First-principles data

compound, case, functional, remark, result
inelastic electron–SnH₂F collision yielding the anion F⁻ and a SnH₂⁺ cation made of loosely bound fragments in the gas phase, -, PBE0-D3(BJ)//ωB97X-D3(BJ), not checked against measurements, thermochemical threshold Eth(0 K) 8.37 eV
hydroxylated m-HfO₂(1̄11) with 2.3 terminal and 2.3 bridging OH groups per nm², "band of the bend of OH bonded to two Hf (the lower in wavenumber of 2 such; one mode per cell) at the reacting site after the step O-H* + SiMe2(NMe2)2 → O-SiMe2(NMe2)* + HNMe2, 1.3 nm² surface cell", DFT-PBEsol, not checked against measurements; the product may have lower forms, surface-normal component of the infrared intensity per cell 4.6 km/mol
Cu in place of one Ni atom in the top plane of the Ni-terminated δ-Ni2Si(100) surface, axes b < a < c, BEEF-vdW on rescaled rev-vdW-DF2 geometries, the same calculation in rev-vdW-DF2 missed its lab check on pure metals; the clean slab may be magnetic, E_f(Cu_Ni) vs. solid Cu and FM bulk Ni 0.16 eV
a-Al₂O₃ (7.2 OH/nm²), "surface Al atom (bonded to 5 O, and to O of the adsorbate; 1.9 Å below the adsorbate-free surface's top heavy atom) beside intact adsorbed SiMe3(OEt), surface concentration Γ = 0.90 nm⁻²", PBEsol ΔSCF on r²SCAN+rVV10 geometries, "its lab check passed, but had no case like this; one small patch, and a learned potential made the glass; the surface is metastable, as it has a lower form; its calibration, in a metal, may not carry over", BE(Al 2p3/2) relative to E_vac of the surface prior to adsorption (single-line experimental calibration) 79.66 eV